| Formula | Symmetry | Case | Functional | Remark | Result |
|---|---|---|---|---|---|
| 4H-SiC | - | (S_C–V_Si) defect complex, 4H polytype, charge -1, spin 1/2, on the hexagonal site of C and the quasi-cubic site of Si, about C1 symmetry, nucleus: C with 4 Si at 1.87 to 1.91 Å, 2.91 Å from the atom with the most spin | r²SCAN on HSE06 geometries | - | net spin on the atom (in its Voronoi cell) 0.045 electrons |
| ferroelectric orthorhombic HfO2 | - | (C_O–V_O) defect complex, charge +1, spin 1/2, on the O site with 4 Hf at a mean 2.18 Å and the O site with 4 Hf at a mean 2.18 Å, about C1 symmetry, nucleus: Hf with 7 O at 2.02 to 2.25 Å, 4.45 Å from the atom with the most spin | HSE06 | this charge is never the stable one; the electron may be partly the host's own | net spin on the atom (in its Voronoi cell) 0.007 electrons; net p spin on the atom (in its PAW sphere) 0.001 electrons; net d spin on the atom (in its PAW sphere) 0.006 electrons |
| diamond cubic Si | Fd-3m | (Au_Si–In_Si) defect complex, charge +1, spin 1/2, about Cs symmetry, nucleus: In with 3 Si at 2.54 to 2.55 Å and 1 Au at 2.73 Å, part of the defect, 4.03 Å from the atom with the most spin | r²SCAN on HSE06 geometries | - | net spin on the atom (in its Voronoi cell) 0.012 electrons |